methylated a-SiO2 (SiOCH model) with 2.8 Si-CH3 and 1.4 OH per nm², reaction O-H* + MoO2Cl2 → O-MoO2Cl* + HCl at a full inhibitor layer of acetylacetone (enol) (bound by Hacac + OH* → C5H7O2* + H2O; 0.7 per nm²), cell footprint 1.45 nm², gas pressure set to 10 Pa / transition-state theory on HSE06-D3(BJ)//r2SCAN+rVV10 (remark: not checked against measurements; one patch of a glass that a learned potential made; the slab may have a lower form; with estimated vibrations) / kB T² d ln k/dT for the reaction from the adsorbed state at 400 °C: 2.00 eV / lg(k/s⁻¹) for the reaction starting from the adsorbed state, 400 °C: -2.6 / lg(k_rev/s⁻¹), T = 400 °C: 4.3 / log10(k_des/s⁻¹) of the gaseous product at 400 °C: 12.8 / log10 of the reactive sticking coefficient at 400 °C: -15.1
NH3 binding to [Ga(H2O)6]³⁺ in water (giving [Ga(NH3)(H2O)5]³⁺ + H2O) / ωB97M-V/SMD//B3LYP-D4 with no outer waters (remark: this method missed its lab check; the method's mean absolute error on like measurements is 8.1 log units) / log stability constant (log₁₀ K) at 25 °C: 7.6 / ΔrG⦵(25 °C): -43.6 kJ mol⁻¹
t-phase (P42/nmc) Hf0.5Zr0.5O2 with Y dopants on 6.25% of cation sites and both compensating (1.56%) and uncompensated (1.56%) vacancies on the O sublattice, stress-free, Hf15Zr15Y2O62 SQS supercell, one configuration / r2SCAN+rVV10 / V/N_cation: 33.33 Å³
diamond cubic Si [Fd-3m], interstitial Cu, in its lowest form at each charge / HSE06 (remark: a charge isn't stable at this strain) / (+1/0) charge transition level above the VBM at +2% biaxial strain in the (001) plane: 0.833 eV
NH-covered Co/Si-terminated CoSi2(110), A = 1.21 nm² / r2SCAN+rVV10//rev-vdW-DF2 (remark: not checked against measurements; the surface itself rearranges; may be too high, as it was run without spin) / average formation energy per adsorbate at a coverage of 8.2 nm⁻², relative to gas-phase NH3 and H2: -0.66 eV / average formation energy per adsorbate at a coverage of 9.1 nm⁻², relative to gas-phase NH3 and H2: -0.57 eV / average formation energy per adsorbate at a coverage of 9.9 nm⁻², relative to gas-phase NH3 and H2: -0.46 eV
amorphous HfO2 with 6.7 OH per nm², reaction C3H7Cl2OSi* + H2O → C3H8Cl2OSi + OH* at a full inhibitor layer of trichloro(propyl)silane (bound by Si(nPr)Cl3 + H* → SiC3H7Cl2* + HCl; 2.5 per nm²), 1.19 nm² cell / r2SCAN+rVV10 (remark: one patch of a glass that a learned potential made) / Bader partial charge on the reacting Cl atom in the transition-state structure: -0.79 e / Bader partial charge on the reacting H atom in the transition-state structure: 0.65 e
clean Si(001)-2×1, strained by −1.5% in its plane, reaction Bi (second layer) + Si (top layer) → Bi (top layer) + Si (second layer) (direct exchange between the top two layers; the two bonded atoms swap places directly, with no adatom or vacancy to help), 2.29 nm² cell / r2SCAN+rVV10 / zero-point correction to the activation barrier (from an intermediate): -0.03 eV / ZPE correction to the reaction energy: 0.02 eV
Ir [#225], under uniaxial tension along [210], all other stress components relaxed / r²SCAN (remark: this method missed its lab check; in r2SCAN an instability sets in before the peak) / ideal strength in tension (first peak of the true stress vs. strain curve): 32.9 GPa / ideal strength to Young's modulus ratio: 0.058
the gas-phase oxidative addition RhCl3 + SiH4 → RhH(SiH3)Cl3 / PBE0-D3(BJ)//ωB97X-D3(BJ) (remark: the same calculation in ωB97M-V missed its lab check on activation energies; a ground state's spin is unsure) / ΔHTS (298 K, singlet, step 2 of 2, vs. separated reactants): -59.5 kJ mol⁻¹
Au [Fm-3m], Ni on Au's site at the coherent twin boundary on (111) / r²SCAN (remark: not checked against measurements) / segregation energy at the site closest to the fault plane (negative = bound): 0.052 eV / minimum segregation energy among sites near the fault, negative if attractive: 0.027 eV
gas-phase dissociative ionization e⁻ + GeMe(OMe)2 → Ge(OMe)2⁺ (rearranged) + CH3 + 2 e⁻ / ωB97M-V//ωB97X-D3(BJ) (remark: not checked against measurements) / thermodynamic energy threshold E_thr at 0 K: 9.80 eV
Pca2_1 Hf0.5Zr0.5O2:(Al,Y) with 6.25% Al and 6.25% Y on the cation sublattice and 3.12% charge-compensating V_O on the O sublattice, σ = 0, Hf14Zr14Al2Y2O62 SQS (one configuration), homogeneous P reversal through P4_2/nmc / HSE06 on r2SCAN+rVV10 geometries (remark: not checked against measurements; the tetragonal structure is distorted; the reversed state isn't stable) / energy barrier to attain the tetragonal phase: 6.5 meV per formula unit
a 5-layer stack of WSe2 in AbA BaB CbC BcB CbC stacking, sites lettered from the bottom, anions in capitals / HSE06 on r2SCAN+rVV10 geometries (remark: not checked against measurements) / E_CBM(0.53 Γ→K) − E_vac (top side): -3.614 eV / layer 1 character of the conduction-band minimum (bottom layer = 1): 5 % / layer 2 character of the conduction-band minimum (bottom layer = 1): 15 % / layer 3 character of the conduction-band minimum (bottom layer = 1): 33 % / layer 4 character of the conduction-band minimum (bottom layer = 1): 34 % / layer 5 character of the conduction-band minimum (bottom layer = 1): 14 %
first intermediate in the aqueous cleavage of the Si-Si bond of SiF-Si across the dimer of a nine-atom cage cut from Si(100) and capped with H (a cluster model of silicon) by HF2⁻, 3 further explicit waters, etchant at 1 mol/L, associative path; at this point: adduct / ωB97M-V/SMD//B3LYP-D4 / Wiberg bond index of the Si–Si bond to the leaving group: 0.90 / partial charge on the central Si from IAO population analysis: 0.80 e / IAO charge on the leaving Si: -0.02 e
gallium zinc oxide (amorphous, 5 Ga per 1 Zn), O atom (bonded to 3 Ga at 1.82 to 1.97 Å) (the higher in coupling of 2 such), quenched structure 1, no defects / LAK on r2SCAN geometries (remark: such values missed their lab check; a learned potential made the glass) / nuclear quadrupole coupling constant C_Q of ¹⁷O: 6.02 MHz
gaseous SiCl3(Me-amd), Me-amd: N,N'-dimethylacetamidinato / PBE0-D3(BJ) / dipole moment: 7.37 D / ε_HOMO: -7.14 eV / theoretical frontier orbital energy gap: 6.40 eV / ZPE: 363.5 kJ mol⁻¹ / standard-state entropy at 298 K: 482 J/(mol K) / calculated harmonic wavenumber of the strongest IR absorption band: 1544 1/cm